Computed values

When NV⁻ in 3C-SiC at (+2, +2, +2)% strain, 0.53% ¹³C and 2.68% ²⁹Si is calculated with r2SCAN hyperfine tensors in a cluster-correlation expansion (single nuclei), the Ramsey time T2* is 1.13 µs.
We ran r2SCAN hyperfine tensors in a cluster-correlation expansion on the negatively charged NV center in diamond with back-site silicon, a strain of (+0.1%, +0.1%, 0%) and isotopic abundances of 0.65% ¹³C and 6% ²⁹Si and found that its Ramsey time T2* is 2.53 µs and its Hahn-echo time T2 is 1.50 ms.